Task: estimate the r²SCAN result for AlH2Na3O9P2 [C2/m, #12].
Answer: effective mass of electrons at an angle of 28° to [10−1] 0.50 m₀ and me* perpendicular to that axis 0.55 m₀

Task: estimate the r²SCAN result for As3LaZn3 [P63/mmc, #194].
Answer: electron effective mass in the ab plane 0.45 m₀ and c-axis electron effective mass 0.62 m₀

Q: What does r2SCAN+rVV10 give for C6H10 [P-1]?
A: The effective electron mass along a direction 8° from [010] is 1.8 m₀, the me* (20° from [001]) is 5.4 m₀ and the effective electron mass at 19° to the a* axis is 8.1 m₀.

Q: What does r²SCAN give for Ca3(BH4)3(BO3) [Cmc21]?
A: The c-axis electron effective mass is 0.71 m₀, the electron effective mass along a is 0.95 m₀ and the me* along b is 1.5 m₀.

Task: estimate the r²SCAN result for KIrIO6 [P312].
Answer: electron effective mass in the ab plane 5.0 m₀

Task: estimate the r²SCAN result for AcCuO3Rb [C2/m, #12].
Answer: me* along b 0.57 m₀ and electron effective mass along a 16 m₀

Task: estimate the r²SCAN result for Sr3CdTa2O9 [C2].
Answer: me* along b 1.5 m₀, effective mass of electrons at an angle of 6° to [10−1] 2.1 m₀ and effective mass of electrons at an angle of 23° to [101] 5.9 m₀

Task: estimate the r2SCAN+U result for CrMgO12P4 [C2/c, #15].
Answer: c-axis electron effective mass 1.3 m₀, me* along b 1.8 m₀ and electron effective mass m* parallel to the reciprocal axis a* 45 m₀

Task: estimate the r²SCAN result for Gd2O14STe4 [P-1, #2].
Answer: effective mass of electrons at an angle of 2° to [01−1] 1.2 m₀, effective mass of electrons at an angle of 14° to [111] 3.4 m₀ and effective mass of electrons at an angle of 28° to [1−1−1] 9.0 m₀

Q: What does r2SCAN+rVV10 give for Cs2KLiSe2 [Ibam, #72]?
A: The electron effective mass along a is 0.26 m₀, the me* along b is 0.32 m₀ and the c-axis electron effective mass is 0.35 m₀.

Q: What does r²SCAN give for Cu2KSc3Se6 [C2/m, #12]?
A: The conduction-band effective mass at 3° from the a axis is 0.49 m₀, the me* along b is 0.97 m₀ and the electron mass 3° off the ab-plane normal is 6.6 m₀.

Q: What does r²SCAN give for ErK3O6Tb2 [C2/m, #12]?
A: The effective mass of electrons at an angle of 17° to [10−1] is 0.68 m₀ and the me* perpendicular to that axis is 0.67 m₀.